Q: What does r2SCAN+rVV10 give for dichlorobis(cyclopentadienyl)hafnium adsorbed on a-Si₃N₄ with 4.3 NH₂/nm² and 4.3 NH/nm² (in-plane cell area 1.16 nm²) (remark: one patch of a glass that a learned potential made; the reference surface relaxed to a lower form; the slab has a lower form)?
A: The shortest distance from the molecule's C to the surface's H is 2.35 Å and the net Bader charge of the adsorbed molecule is -0.03 e.

Q: What does r2SCAN+rVV10 give for (dimethylamino)trimethylsilane adsorbed on (101) surface of α-cristobalite SiO₂ at a coverage of 4.9 OCH₃ nm⁻² (in-plane cell area 1.63 nm²) (remark: a lower, reacted state exists)?
A: The shortest distance from the molecule's C to the surface's H is 2.56 Å and the net Bader charge of the adsorbed molecule is 0.02 e.